| compound | system | method | ⁶⁹Ga quadrupolar coupling constant C_Q [MHz] | Voronoi atomic spin population ρ [electrons] |
|---|---|---|---|---|
| wurtzite GaN | F(N)-Li(Ga), charge +1, spin 1/2, about Cs symmetry, nucleus: Ga with 4 N at 1.93 to 1.94 Å, 1.94 Å from the atom with the most spin | r2SCAN on HSE06 geometries | 6.84 | -0.005 |